{"compound": "LaNiO6Sb", "space_group": "P312", "method": "r2SCAN meta-GGA", "electronic contribution to the dielectric constant from r2SCAN": 5.36}
{"compound": "LiMg2AuAs2", "space_group": "I-42d", "method": "HSE06 hybrid DFT", "E_form [eV/atom]": -0.60}
{"compound": "Co4Ge3Sb6Se3", "space_group": "R-3", "system": "(02-21) surface, no spin", "method": "r2SCAN meta-GGA", "specific surface energy [J/m2]": 0.88}
{"compound": "NbV3O10", "space_group": "I4/mmm", "method": "r²SCAN+rVV10", "magnetic moment per atom [μB per atom]": 0.00}
{"compound": "InPSSi", "space_group": "R3m", "method": "HSE06 hybrid DFT", "smallest vertical energy difference, up to 5 eV, between the electron band and the next band near the conduction band edge in HSE06 [eV]": 0.73, "HSE06-calculated limited DOS effective mass of electrons [m₀]": 1.26}
{"compound": "GeMg2S3", "space_group": "P21/m", "method": "HSE06+D3", "V/N [Å^3/atom]": 17.5}
{"compound": "Al4Ga4OsRu3", "space_group": "P4mm", "system": "gap: HSE06, wavelength: 365, period: 100, width: 30, height: 120", "method": "r²SCAN, with independent particles", "Re(ñ) of the film at 365 nm": 3.99, "optical constant k of the film at 365 nm": 2.42}
{"compound": "AsC6Sc", "space_group": "P63mc", "method": "r2SCAN meta-GGA", "E_form [eV/atom]": 0.75}